DFT results

PBE0-D3(BJ) on r2SCAN+rVV10 geometries run on amorphous InGaZnO4, reaction In-O + H2S → In-SH + H-O of one molecule with one In-O bond, at one 2.19 Å bond picked as typical, with the attacked In bonded to 6 O, and the leaving O to 4 In at angles of 108°, 112° and 139° to the bond (remark: barely checked against measurements; a learned potential made the glass; other bonds change too; probably about 0.2 eV too low, to judge by coupled cluster on molecules; the search is unsure in glasses with a metal; the attacked bond doesn't fully break) finished: ΔE‡ (relative to the separated gas molecule and glass) = 2.52 eV, reaction barrier measured from the molecule's most stable state beside the bond = 0.31 eV
r2SCAN on HSE06 geometries run on monoclinic hafnium dioxide, defect pair of a Ca atom occupying a Hf lattice site and a W atom occupying a Hf lattice site (CaHf–WHf), charge -2, spin 1, about C1 symmetry, nucleus: Hf with 7 O at 1.97 to 2.30 Å, 3.39 Å from the atom with the most spin (remark: hardly checked against measurements for such a metal; the isotropic part lacks core polarization) finished: isotropic hyperfine coupling constant of ¹⁷⁷Hf = 3.26 MHz, dipolar ¹⁷⁷Hf hyperfine coupling constant T (A∥ = a_iso + 2T) = 0.45 MHz
optB88-vdW//rev-vdW-DF2 run on reaction H2* → 2 H* on Ru(0001) precovered with 1.9 hfac per nm², 1.59 nm² cell, hfac: hexafluoroacetylacetonate (remark: not checked against measurements) finished: reaction energy for separately adsorbed reactants and products = -0.69 eV
HISS run on alpha-quartz silicon dioxide (P3221), defect pair of a C atom occupying an O lattice site and a F atom occupying an O lattice site (CO–FO), net spin 0 μB at charge +3 and 1 μB at charge +2 (remark: one charge is never the lowest (negative U); the pair isn't bound at some charges; an unsure charge correction; such values missed their lab check) finished: emission bandwidth at 0 K for electron capture by a center of charge +3 = 0.79 eV
transition-state theory with Eckart tunneling on ωB97M-V//ωB97X-D3(BJ) run on gas-phase abstraction reaction of O atoms with GeH4 to give GeH3 and OH finished: log₁₀ of the rate coefficient in cm³ molecule⁻¹ s⁻¹ at 100 °C in the high-pressure limit = -10.6, log₁₀ of the rate coefficient in cm³ molecule⁻¹ s⁻¹ at 200 °C in the high-pressure limit = -10.5, log₁₀ of the rate coefficient in cm³ molecule⁻¹ s⁻¹ at 300 °C in the high-pressure limit = -10.5, log₁₀ of the rate coefficient in cm³ molecule⁻¹ s⁻¹ at 400 °C in the high-pressure limit = -10.4
DFT (r2SCAN) run on In-Ga-Zn oxide (amorphous, 10:1:1 metal atomic ratio), O atom (bonded to 2 In, 1 Ga and 1 Zn; 2.99 Å from the defect) at an O vacancy with one H 2.5 Å away (charge -1; as H on metal; the missing O was bonded to 3 In and 1 Ga; the metals nearest to the vacant site are Ga at 1.6 Å, In at 2.1 Å, In at 2.2 Å, In at 2.4 Å and In at 3.6 Å) (remark: not checked against measurements; a learned potential made the glass; the structure isn't a minimum in HSE06; metals trap two of the electrons, and in HSE06 such forms are almost never as stable as charge +1; without the cell's charged background, about 0.2 eV higher per unit of positive charge; with the core hole its sign may differ) finished: initial-state chemical shift of the O 1s binding energy from its mean in the defect-free film = 0.64 eV, initial-state contribution to the O 1s binding energy shift, referenced to the same atom with no defect present = -0.35 eV
PBEsol on r2SCAN geometries run on niobium disilicide (P6222), Ag hopping between interstitial positions (remark: not checked against measurements) finished: migration barrier in all three dimensions = 0.76 eV, formation energy of the highest transition state for Ag migration, referenced to bulk Ag = 5.60 eV
ωB97X-D3(BJ) run on transition state of the gas-phase ligand exchange Cu(dmap)2 + Al(CH3)3 → Cu(dmap)(CH3) + Al(dmap)(CH3)2, doublet path; dmap: 1-dimethylamino-2-propoxide finished: integrated spin density on the atoms of reactant 1 = 0.84
RPBE//rev-vdW-DF2 run on CH2CH* dissociating to CH2* + CH* on Al/Cu-terminated θ-CuAl2 (101) (remark: not checked against measurements) finished: reaction energy for separately adsorbed reactants and products = 0.88 eV
DFT (r2SCAN) run on Re (P63/mmc), in shear on (10-10) along [-12-10], other stresses relaxed (remark: in r2SCAN the structure is unstable, or nearly so, even before it's strained) finished: shear stress (true) at 15.6% applied shear strain = 13.6 GPa, shear stress (true) at 17.5% applied shear strain = 14.0 GPa, shear stress (true) at 21% applied shear strain = 13.6 GPa
r2SCAN on r2SCAN+rVV10 geometries run on β-Si3N4(0001) with 6.0 F and 6.0 NH per nm², surface Si atom (bonded to 3 N, and to C of the adsorbate; 1.2 Å below the adsorbate-free surface's top heavy atom) beside reacted HfCp2Me2 (split into C11H13FHf (with F from the slab, with no bond to the surface) and CH3 (on Si)), coverage 0.67 per nm² (remark: other products may be lower) finished: Bader effective charge of silicon in the ground state = 3.02 e, final-state Bader charge of Si, including the core-hole charge = 2.75 e
hybrid DFT (HSE06) run on 3C-SiC (F-43m), vanadium (V, which isn't a vacancy) on Si's site, 3C polytype, charge 0, spin 1/2, about D2d symmetry, nucleus: Si with 4 C at 1.89 Å, 4.36 Å from the atom with the most spin, mean of 4 alike finished: Voronoi atomic spin population ρ = 0.000 electrons